Simulation summary

According to LDA, a two-dimensional structure of chromium ditelluride (-1.6% uniaxial strain along a shortest lattice vector) has a work function φ of 5.28 eV.
According to LDA, ordered Ga0.5Al0.5Sb (R3m) has a polycrystalline shear modulus in the Voigt-Reuss-Hill approximation of 33.22 GPa, a polycrystalline Young's modulus (Hill) of 83.25 GPa, an elastic modulus C11 of 105.9 GPa, an elastic modulus C12 of 34.14 GPa and an elastic modulus C13 of 28.28 GPa.
At the MACE-MPA-0 (machine-learned potential) level, Sn4P3 (R-3m) (+0.75% uniaxial strain along [11-20]) shows a strain energy per atom of 0.249 meV atom⁻¹ and a longitudinal stress in uniaxial tension (+) or compression (−) of 0.446 GPa.
At the PBEsol level, Ge5Si (Imm2) (+1.5% biaxial strain in the (001) plane, other dimensions held) shows a wavenumber of the lowest-lying optical phonon at the Brillouin zone centre (negative if imaginary) of 77.88 1/cm.
According to PBE, Er4Ni5Ge6 (Cmc2_1) has a formation energy from the elements of -0.60 eV/atom.
At the AM05 level, tetrataenite (NiFe) (-0.75% biaxial strain in the (001) plane) shows an electronic density of states near the Fermi level (within about 0.2 eV) of 0.634 states/eV per atom, an avg. Fermi velocity vF of 4.577 10⁵ m/s, a near-EF spin polarization of -35.43 % and a largest single-site spin moment (m_max) of 2.559 μ_B. As measured, unstrained Fe0.5Ni0.5 (alloy, Fm-3m) has an ordered moment of 2.54 μB (single crystal, for Fe, 300 K, disordered, neutron scattering).
At the PBEsol level, Nb3HfO8 (Imm2) (remark: doubtful: the cell isn't fully relaxed) shows a mean atomic volume of 11.9 A^3/atom.
At the optB88-vdW level, TiMoN2 (R-3m) shows an electronic density of states near the Fermi level (within about 0.2 eV) of 0.564 states/eV per atom and an avg. Fermi velocity vF of 5.159 10⁵ m/s.